Relaxed structures from a DFT study of these cases:
- a single Ru adatom on bare GaN(10-10)
- a 2-atom Ru cluster on bare GaN(10-10)
- a 3-atom Ru cluster on bare GaN(10-10)
- a 4-atom Ru cluster on bare GaN(10-10)
- a 5-atom Ru cluster on bare GaN(10-10)
- a 6-atom Ru cluster on bare GaN(10-10)

They can include metastable forms and reference structures, such as a clean host or a free molecule. Learned potentials proposed many of the starting structures, and made any amorphous part.

A slab (Ga48N48Ru6, net moment 2 μB), relaxed in rev-vdW-DF2 with the first 48 atoms held:
102
Lattice="10.8451 0 0 -4.9375 9.0948 0 0 0 27.6" pbc="T T F"
N 8.517 0.959 2
N 0.464 2.475 2
N 3.256 3.991 2
N 6.048 5.507 2
N -2.005 7.022 2
N 0.787 8.538 2
Ga 1.319 0.9 2.248
Ga 4.111 2.416 2.248
Ga 6.903 3.932 2.248
Ga -1.15 5.448 2.248
Ga 1.642 6.964 2.248
Ga 4.434 8.479 2.248
Ga 6.825 0.746 2.797
Ga -1.228 2.262 2.797
Ga 1.564 3.778 2.797
Ga 4.356 5.293 2.797
Ga -3.697 6.809 2.797
Ga -0.904 8.325 2.797
N 3.105 0.939 2.882
N 5.898 2.455 2.882
N -2.156 3.97 2.882
N 0.637 5.486 2.882
N 3.429 7.002 2.882
N -4.624 8.518 2.882
N 7.118 0.207 4.729
N -0.935 1.723 4.729
N 1.857 3.238 4.729
N 4.649 4.754 4.729
N -3.404 6.27 4.729
N -0.612 7.786 4.729
Ga -0.011 0.02 4.779
Ga 2.781 1.536 4.779
Ga 5.573 3.052 4.779
Ga -2.48 4.567 4.779
Ga 0.312 6.083 4.779
Ga 3.105 7.599 4.779
N 1.699 0.199 5.649
Ga 8.215 1.514 5.622
N 4.491 1.715 5.649
Ga 0.162 3.03 5.622
N 7.284 3.231 5.649
Ga 2.955 4.546 5.622
N -0.77 4.747 5.649
Ga 5.747 6.062 5.622
N 2.023 6.263 5.649
Ga -2.306 7.578 5.622
N 4.815 7.778 5.649
Ga 0.486 9.093 5.622
Ga 1.384 0.753 7.537
N 8.524 0.962 7.481
Ga 4.164 2.274 7.492
N 0.466 2.485 7.517
Ga 6.993 3.81 7.492
N 3.254 3.999 7.498
Ga -1.062 5.313 7.537
N 6.042 5.513 7.498
Ga 1.713 6.824 7.522
N -2.014 7.026 7.517
Ga 4.513 8.344 7.522
N 0.781 8.534 7.481
N 5.891 2.467 8.332
Ga 6.822 0.752 8.396
N 3.094 0.961 8.444
Ga 9.597 2.264 8.427
Ga 1.575 3.812 8.444
N -2.168 3.992 8.444
Ga 4.34 5.323 8.439
Ga 7.114 6.819 8.444
N 3.416 7.025 8.436
Ga -0.896 8.343 8.427
N 0.639 5.524 8.486
N 6.188 8.536 8.486
Ga 5.556 3.084 10.121
N 7.151 0.147 10.199
Ga 2.748 1.506 10.329
N 9.901 1.672 10.318
N 1.872 3.247 10.339
Ga -2.436 4.579 10.329
N 4.634 4.781 10.283
N 7.426 6.262 10.339
Ga 3.146 7.523 10.31
N -0.565 7.766 10.318
Ga 0.335 6.029 10.409
Ga -4.915 9.066 10.41
N 4.545 1.723 11.045
Ga 0.082 3.135 10.982
N 7.247 3.191 11.046
Ga -2.35 7.702 10.982
Ga 8.176 1.442 11.242
Ga 0.569 9.087 11.242
N 1.716 0.203 11.252
N -0.781 4.735 11.252
N 2.057 6.241 11.379
N 4.814 7.737 11.38
Ga 3.066 4.41 11.468
Ga 5.8 5.894 11.467
Ru 4.63 2.436 12.872
Ru 6.603 3.507 12.872
Ru 1.969 7.352 13.036
Ru 3.929 8.417 13.036
Ru 5.763 0.345 13.677
Ru 7.738 1.417 13.677

A slab (Ga48N48Ru6), relaxed in PBEsol with the first 48 atoms held:
102
Lattice="10.8451 0 0 -4.9375 9.0948 0 0 0 27.6" pbc="T T F"
N 8.517 0.959 2
N 0.464 2.475 2
N 3.256 3.991 2
N 6.048 5.507 2
N -2.005 7.022 2
N 0.787 8.538 2
Ga 1.319 0.9 2.248
Ga 4.111 2.416 2.248
Ga 6.903 3.932 2.248
Ga -1.15 5.448 2.248
Ga 1.642 6.964 2.248
Ga 4.434 8.479 2.248
Ga 6.825 0.746 2.797
Ga -1.228 2.262 2.797
Ga 1.564 3.778 2.797
Ga 4.356 5.293 2.797
Ga -3.697 6.809 2.797
Ga -0.904 8.325 2.797
N 3.105 0.939 2.882
N 5.898 2.455 2.882
N -2.156 3.97 2.882
N 0.637 5.486 2.882
N 3.429 7.002 2.882
N -4.624 8.518 2.882
N 7.118 0.207 4.729
N -0.935 1.723 4.729
N 1.857 3.238 4.729
N 4.649 4.754 4.729
N -3.404 6.27 4.729
N -0.612 7.786 4.729
Ga -0.011 0.02 4.779
Ga 2.781 1.536 4.779
Ga 5.573 3.052 4.779
Ga -2.48 4.567 4.779
Ga 0.312 6.083 4.779
Ga 3.105 7.599 4.779
N 1.699 0.199 5.649
Ga 8.215 1.514 5.622
N 4.491 1.715 5.649
Ga 0.162 3.03 5.622
N 7.284 3.231 5.649
Ga 2.955 4.546 5.622
N -0.77 4.747 5.649
Ga 5.747 6.062 5.622
N 2.023 6.263 5.649
Ga -2.306 7.578 5.622
N 4.815 7.778 5.649
Ga 0.486 9.093 5.622
Ga 1.398 0.764 7.513
N 8.504 0.961 7.497
Ga 4.19 2.278 7.51
N 0.454 2.465 7.456
Ga 6.971 3.778 7.525
N 3.269 3.992 7.452
Ga -1.099 5.315 7.481
N 6.052 5.507 7.493
Ga 1.728 6.842 7.484
N -2.005 7.035 7.488
Ga 4.513 8.346 7.519
N 0.788 8.541 7.483
Ga 1.549 3.807 8.318
N 0.614 5.516 8.333
Ga 6.791 0.753 8.424
N 3.102 0.953 8.427
Ga -1.227 2.285 8.383
N 5.87 2.466 8.449
N -2.162 4.004 8.428
Ga 4.334 5.298 8.385
Ga -3.702 6.838 8.373
N 3.411 7.019 8.418
Ga -0.899 8.358 8.401
N -4.622 8.548 8.444
N 1.884 3.217 10.078
N -0.915 1.696 10.247
N 4.675 4.703 10.24
Ga 0.306 6.076 10.152
N 7.094 0.179 10.295
Ga 2.846 1.523 10.298
Ga 8.348 4.517 10.316
N -3.378 6.265 10.296
Ga 3.136 7.607 10.301
N -0.604 7.787 10.263
Ga 5.609 2.979 10.371
Ga 5.888 9.074 10.351
Ga 8.15 1.628 10.895
Ga 5.655 6.171 10.889
N 2.021 6.177 11.028
Ga -2.338 7.7 11.023
Ga 0.269 2.981 11.127
Ga 2.94 4.471 11.134
N -0.703 4.686 11.077
N 7.304 3.221 11.185
N 4.807 7.758 11.175
N 1.685 0.237 11.311
N 4.513 1.693 11.359
Ga 0.557 8.945 11.521
Ru 1.464 1.722 12.842
Ru 3.446 2.755 12.791
Ru -0.435 5.179 12.924
Ru 1.462 6.407 12.876
Ru 2.557 4.607 14.029
Ru 0.574 3.499 14.111

A slab (Ga48N48Ru6), relaxed in rev-vdW-DF2 with the first 48 atoms held:
102
Lattice="10.8451 0 0 -4.9375 9.0948 0 0 0 27.6" pbc="T T F"
N 8.517 0.959 2
N 0.464 2.475 2
N 3.256 3.991 2
N 6.048 5.507 2
N -2.005 7.022 2
N 0.787 8.538 2
Ga 1.319 0.9 2.248
Ga 4.111 2.416 2.248
Ga 6.903 3.932 2.248
Ga -1.15 5.448 2.248
Ga 1.642 6.964 2.248
Ga 4.434 8.479 2.248
Ga 6.825 0.746 2.797
Ga -1.228 2.262 2.797
Ga 1.564 3.778 2.797
Ga 4.356 5.293 2.797
Ga -3.697 6.809 2.797
Ga -0.904 8.325 2.797
N 3.105 0.939 2.882
N 5.898 2.455 2.882
N -2.156 3.97 2.882
N 0.637 5.486 2.882
N 3.429 7.002 2.882
N -4.624 8.518 2.882
N 7.118 0.207 4.729
N -0.935 1.723 4.729
N 1.857 3.238 4.729
N 4.649 4.754 4.729
N -3.404 6.27 4.729
N -0.612 7.786 4.729
Ga -0.011 0.02 4.779
Ga 2.781 1.536 4.779
Ga 5.573 3.052 4.779
Ga -2.48 4.567 4.779
Ga 0.312 6.083 4.779
Ga 3.105 7.599 4.779
N 1.699 0.199 5.649
Ga 8.215 1.514 5.622
N 4.491 1.715 5.649
Ga 0.162 3.03 5.622
N 7.284 3.231 5.649
Ga 2.955 4.546 5.622
N -0.77 4.747 5.649
Ga 5.747 6.062 5.622
N 2.023 6.263 5.649
Ga -2.306 7.578 5.622
N 4.815 7.778 5.649
Ga 0.486 9.093 5.622
Ga 1.398 0.759 7.53
N 8.502 0.961 7.511
Ga 4.193 2.274 7.528
N 0.453 2.466 7.47
Ga 6.973 3.776 7.544
N 3.269 3.993 7.467
Ga -1.096 5.311 7.5
N 6.053 5.508 7.507
Ga 1.73 6.839 7.501
N -2.005 7.035 7.502
Ga 4.514 8.343 7.539
N 0.787 8.542 7.498
Ga -1.227 2.28 8.414
Ga 1.553 3.799 8.351
Ga 4.338 5.296 8.416
N 0.617 5.514 8.371
Ga -3.698 6.835 8.41
Ga -0.898 8.351 8.44
Ga 6.793 0.749 8.46
N 3.103 0.952 8.458
N 5.871 2.468 8.486
N -2.161 4.004 8.466
N 3.41 7.02 8.458
N -4.624 8.547 8.481
N 1.884 3.211 10.125
Ga 0.308 6.076 10.199
N 7.088 0.182 10.345
Ga 2.85 1.512 10.341
N -0.916 1.697 10.29
N 4.674 4.708 10.283
N -3.379 6.268 10.343
N -0.603 7.792 10.315
Ga 5.607 2.978 10.424
Ga 8.35 4.518 10.369
Ga 3.133 7.605 10.355
Ga 5.893 9.071 10.403
Ga 8.154 1.622 10.981
Ga 5.658 6.166 10.978
N 2.013 6.179 11.118
Ga -2.327 7.684 11.13
Ga 0.267 2.979 11.189
Ga 2.941 4.468 11.189
N -0.7 4.694 11.152
N 7.302 3.226 11.262
N 4.803 7.764 11.253
N 1.687 0.244 11.383
N 4.496 1.713 11.434
Ga 0.554 8.954 11.612
Ru 1.443 1.731 12.939
Ru 3.429 2.785 12.896
Ru -0.48 5.2 13.014
Ru 1.44 6.43 12.976
Ru 0.527 3.511 14.234
Ru 2.527 4.629 14.167
